Calculated properties

[BEEF-vdW on rescaled rev-vdW-DF2 geometries] interstitial chlorine just below the silicon-terminated (112) surface of tetragonal MoSi2, Cl coverage of 1.2 atoms/nm², most favorable site at most 2.15 Å beneath the surface (remark: the same calculation in rev-vdW-DF2 missed its lab check on pure metals; a host atom moved far off its site; metastable, as a structure with a displaced host atom lies over 1 eV lower): absorption energy E_abs of Cl referenced to HCl(g) − 1/2 H2(g) (negative when exothermic) = 7.18 eV, energy referenced to chlorine adsorbed on the surface = 8.66 eV
[r²SCAN-D4//PBE0-D3(BJ)] gas-phase reaction MgCl(NHtBu) → MgCl + NHtBu (remark: not checked against measurements): bond-breaking enthalpy at 298 K = 297.6 kJ/mol
[r²SCAN+rVV10] SiO2 with an amorphous structure, one CH4 molecule, closest guest–host pair H···O at 2.31 Å, in one cell's bottleneck, bounded by a ring of 9 Si plus 9 O and centred 2.59 Å from the nearest atom of the glass without the guest (remark: not checked against measurements; a learned potential made the glass): bottleneck energy of the easiest permeation path through the glass, relative to the permeant in vacuum = 0.20 eV, energy barrier for diffusion along the easiest path through the glass (highest point minus lowest-energy site) = 0.51 eV, ZPE-corrected minus uncorrected permeation barrier = 0.09 eV
[transition-state theory with Eckart tunneling on PW6B95-D3(BJ)//ωB97X-D3(BJ)] WF6 + SiCl4 → WClF5 + SiCl3F (gas-phase ligand exchange) (remark: not checked against measurements): log₁₀[k_∞(100 °C)/(cm³ molec⁻¹ s⁻¹)] = -32.8, log₁₀[k_∞(200 °C)/(cm³ molec⁻¹ s⁻¹)] = -28.9, log₁₀[k_∞(300 °C)/(cm³ molec⁻¹ s⁻¹)] = -26.4, log₁₀[k_∞(400 °C)/(cm³ molec⁻¹ s⁻¹)] = -24.6
[ωB97M-V/SMD//B3LYP-D4] Si(NH2)3-N(SiH3)2 + N(CH3)4⁺/OH⁻ reaction in water (Si–N cleavage, silicon nitride cluster model), 3 extra explicit H2O, [preassociated etchant] = 1 M, associative mechanism (remark: this method missed its lab check; the change with temperature is unreliable; ωB97M-V's Si-N barriers are far below those from measured etch rates): Gibbs free energy barrier at 80 °C (largest rise from the reactants or any preceding minimum) = 69.1 kJ/mol, log₁₀(k_TST/s⁻¹) per bond (80 °C, [preassociated etchant] = 1 M) = 2.6
[HSE] cubic GaAs, nitrogen–vacancy complex (N(As)–V(As)), lowest-energy structure taken separately for each charge: ΔE^f (q = -1, E_F = E_v, hydrostatic, ΔV/V_0 = -1.5%) = -374 meV, ΔE^f (q = -1, E_F = E_v, hydrostatic, ΔV/V_0 = +1.5%) = 344 meV, ΔE_f at -2% biaxial strain in the (001) plane, lowest-energy defect orientation, q = -1, E_F = E_VBM = -1079 meV, ΔE_f at +2% biaxial strain in the (001) plane, lowest-energy defect orientation, q = -1, E_F = E_VBM = 170 meV, strain-induced shift in formation energy for the lowest-energy defect orientation, uniaxial stress along [110], -1% strain, q = -1, E_F = E_VBM = -292 meV, strain-induced shift in formation energy for the lowest-energy defect orientation, uniaxial stress along [110], +1% strain, q = -1, E_F = E_VBM = 33 meV
[r²SCAN+rVV10] amorphous-state AlF3, reaction Al* + F* + HBr(g) → AlBr* + HF(g) at a top Al atom (originally bonded to 5 F), 1.39 nm^2 surface supercell (remark: not checked against measurements; one site of one small amorphous model): ΔE_uptake of the ligand = 0.36 eV
[r²SCAN+rVV10//rev-vdW-DF2] H elimination from adsorbed cyclo[CH2CH2CH2CHCH] to adsorbed cyclo[CH2CH2CHCHCH] plus adsorbed H on the Si-terminated CoSi2(111) surface (remark: not checked against measurements): ΔE_rxn (species adsorbed separately) = -0.06 eV